Calculations on TiNb3Mo2C3 (P3m1) with MACE-MPA-0 (machine-learned potential) yield an arithmetic mean of the Voigt and Reuss shear moduli of 75.95 GPa, a Hill-averaged Young's modulus of 205.7 GPa, an elastic stiffness c11 of 398.5 GPa, an elastic stiffness c12 of 162.7 GPa, an elastic stiffness c13 of 146.6 GPa and an elastic stiffness c33 of 403.2 GPa. Calculations on InRhTiMg (F-43m) with PET-OMAD-S+D3(BJ) (machine-learned potential) yield an arithmetic mean of the Voigt and Reuss shear moduli of 40.45 GPa, a Hill-averaged Young's modulus of 110.6 GPa, an elastic stiffness c11 of 161.5 GPa, an elastic stiffness c12 of 127.2 GPa, an elastic stiffness c44 of 70.95 GPa and a Hill-averaged Poisson ratio of 0.367. Calculations on ordered BaMgSe1.5S0.5 (Pmm2) with PET-MAD-S 1.6 (machine-learned potential) yield an arithmetic mean of the Voigt and Reuss shear moduli of 23.78 GPa, a Hill-averaged Young's modulus of 60.77 GPa, a Γ-point frequency of the computational cell's topmost phonon branch of 313.5 1/cm, a mixing enthalpy with respect to Pmmn BaMgS2 and Pmmn BaMgSe2 of -8.478 meV per atom, a Hill-averaged Poisson ratio of 0.278 and an isotropic aggregate V_P of 4.190 km s⁻¹. Calculations on Zr2MgO5 (Cmcm) with rigid-ion Morse (force field) yield an arithmetic mean of the Voigt and Reuss shear moduli of 68.67 GPa, a Hill-averaged Young's modulus of 180.4 GPa, a Hill-averaged Poisson ratio of 0.314, an isotropic aggregate V_P of 7.665 km s⁻¹, an isotropic aggregate V_S of 3.992 km s⁻¹ and a Debye temperature (elastic) of 554.3 K. With PET-MAD-S 1.6 (machine-learned potential), we obtain for Rb2PoCl6 (Fm-3m) an arithmetic mean of the Voigt and Reuss shear moduli of 7.63 GPa, a Hill-averaged Young's modulus of 19.65 GPa, an elastic stiffness c11 of 22.98 GPa, an elastic stiffness c12 of 11.66 GPa, an elastic stiffness c44 of 9.32 GPa and a Hill-averaged Poisson ratio of 0.288. Calculations on AlNbO4 (aluminum orthoniobate) (Cmmm) with MACE-MPA-0 (machine-learned potential) yield an arithmetic mean of the Voigt and Reuss shear moduli of 99.05 GPa, a Hill-averaged Young's modulus of 254.6 GPa, a Hill-averaged Poisson ratio of 0.285, an isotropic aggregate V_P of 8.326 km s⁻¹, an isotropic aggregate V_S of 4.562 km s⁻¹ and a Debye temperature (elastic) of 687.4 K. Calculations on MgHgZn2Te4 (Cm) with PET-OMat-S (machine-learned potential) yield an arithmetic mean of the Voigt and Reuss shear moduli of 16.21 GPa, a Hill-averaged Young's modulus of 42.50 GPa, a Hill-averaged Poisson ratio of 0.310, an isotropic aggregate V_P of 3.268 km s⁻¹, an isotropic aggregate V_S of 1.713 km s⁻¹ and a Debye temperature (elastic) of 178.7 K. Calculations on CdK2Br2Cl2 (C2/m) with DFT-PBEsol yield an arithmetic mean of the Voigt and Reuss shear moduli of 9.18 GPa, a Hill-averaged Young's modulus of 23.79 GPa, a Γ-point frequency of the computational cell's topmost phonon branch of 231.4 1/cm, a Hill-averaged Poisson ratio of 0.296, an isotropic aggregate V_P of 3.075 km s⁻¹ and an isotropic aggregate V_S of 1.655 km s⁻¹. With DFT-PBEsol, we obtain for LiCsO (P4/nmm) an arithmetic mean of the Voigt and Reuss shear moduli of 12.28 GPa, a Hill-averaged Young's modulus of 29.27 GPa, an elastic stiffness c11 of 83.90 GPa, an elastic stiffness c12 of 4.27 GPa and an elastic stiffness c13 of 4.68 GPa. With DFT-PBEsol, we obtain for TiRb2Br2Cl4 (I4/mmm) an arithmetic mean of the Voigt and Reuss shear moduli of 6.86 GPa, a Hill-averaged Young's modulus of 17.48 GPa, a Γ-point frequency of the computational cell's topmost phonon branch of 332.4 1/cm, a mixing enthalpy with respect to Fm-3m Rb2TiBr6 and Fm-3m Rb2TiCl6 of 2.460 meV per atom, a Hill-averaged Poisson ratio of 0.275 and an isotropic aggregate V_P of 2.562 km s⁻¹. Calculations on TeO3 (tellurium(VI) oxide) (R-3c) (at 4 GPa) with PET-OMAD-S (machine-learned potential) yield an arithmetic mean of the Voigt and Reuss shear moduli of 87.39 GPa, a Hill-averaged Young's modulus of 208.0 GPa, an elastic stiffness c11 of 201.9 GPa, an elastic stiffness c12 of 13.33 GPa, an elastic stiffness c13 of 94.35 GPa and an elastic stiffness c33 of 245.5 GPa. With DFT-PBEsol, we obtain for SrCa3N2Br2 (Pm) an arithmetic mean of the Voigt and Reuss shear moduli of 35.48 GPa, a Hill-averaged Young's modulus of 88.24 GPa, a Γ-point frequency of the computational cell's topmost phonon branch of 438.6 1/cm, a mixing enthalpy with respect to R-3m Sr2NBr and R-3m Ca2NBr of 12.24 meV per atom, a Hill-averaged Poisson ratio of 0.243 and an isotropic aggregate V_P of 5.161 km s⁻¹.